{"compound": "SnSi4C3Ge2", "space_group": "P3m1", "method": "vdW-DF-C09", "density of states within about 0.4 eV of the Fermi level [states/eV per atom]": 0.159}
{"compound": "InAlNSb", "space_group": "R3m", "system": "N-site Se (SeN), 14.3% Se", "method": "LDA", "density of states within about 0.4 eV of the Fermi level [states/eV per atom]": 0.234}
{"compound": "MgSnO2", "space_group": "P2_1/m", "method": "r2SCAN", "computed band gap [eV]": 2.29}
{"compound": "InGaSSe", "space_group": "R3m", "system": "sheet, 2 layers", "method": "r²SCAN+D4", "remark": "doubtful", "electron affinity [eV]": 4.44}
{"compound": "GeBiSbTe4", "space_group": "P2_1/m", "method": "rev-vdW-DF2", "hole mass (harmonic mean over directions) [m_e]": 0.072}
{"compound": "Y3Sc2InN6", "space_group": "P3m1", "method": "r2SCAN", "computed widest gap near the Fermi level [eV]": 0.871, "computed gap between filled and empty levels [eV]": 0.871}
{"compound": "Al2O3", "space_group": "Pbcn", "system": "(010) surface, 4.8 Å film", "method": "PBE+D3(BJ)", "computed band gap [eV]": 2.43, "measured": "bulk Al2O3 (sapphire, R-3c): band gap = 9.0 eV"}
{"compound": "PtNi3", "space_group": "C2/c", "system": "(0 0 1)-oriented surface, 5.5 Å film", "method": "PBE", "mean distance to the nearest neighbour [Å]": 2.487, "distance between the film's outermost nuclei [Å]": 3.750, "shortest distance between two atoms [Å]": 2.454}
{"compound": "WRu3", "space_group": "P6_3/mmc", "system": "(0001)-oriented surface, 4.3 Å film", "method": "LDA", "work function [eV]": 4.90}
{"compound": "AuCuSn8", "space_group": "C222", "system": "(010) surface, 17.7 Å film", "method": "RPBE", "density of states within about 0.2 eV of the Fermi level [states/eV per atom]": 0.537}
{"compound": "rock-salt GdS", "system": "(1 1 0)-oriented surface, 9.8 Å film", "method": "PBEsol", "remark": "not the ground state", "largest spin moment on one atom [μB]": 6.843}
{"compound": "VW2N3", "space_group": "Amm2", "system": "(0 1 0)-oriented surface, 4.3 Å film", "method": "PBE", "surface energy [J/m²]": 2.32}
{"compound": "In2Ga2PAs2Sb", "space_group": "Pmm2", "method": "LDA", "formation energy [eV per atom]": -0.20}
{"compound": "ordered GaAs0.6Sb0.4", "space_group": "Cm", "system": "(0 1 0)-oriented surface, 6.3 Å film", "method": "PBE", "surface energy [J/m²]": 0.52}
{"compound": "WC-type TaN", "system": "(11-20)-oriented surface, 8.8 Å film", "method": "SevenNet-l3i5 (machine-learned potential)", "surface energy [J/m²]": 2.54}
{"compound": "ordered W0.25Mo0.75N", "space_group": "Cm", "system": "W-site vanadium (site 1 of 2), 1 in 4", "method": "r2SCAN", "substitution energy [eV]": -1.78}